ordered Hf0.5Zr0.5O2 [P-1], point defect P_i, chemically ordered alloy by r²SCAN with HSE06 band edges (remark: a lower state may be missing; the host's gap may be too narrow) => charge-state transition level (+3/+1) referenced to the VBM 3.46 eV, charge-state transition level (+3/+1) under the CBM 1.92 eV, charge-state transition level (+1/−1) referenced to the VBM 4.03 eV, charge-state transition level (+1/−1) under the CBM 1.35 eV, charge-state transition level (−1/−3) referenced to the VBM 4.38 eV, charge-state transition level (−1/−3) under the CBM 1.00 eV